First-principles data

[DFT-LDA] Cs2SnCl3Br (space group I4mm): CBM effective mass = 0.19 m₀
[LAK] Hf1 Mg3 N6 Ti2 (space group C2/m) (remark: doubtful): CBM effective mass = 0.47 m₀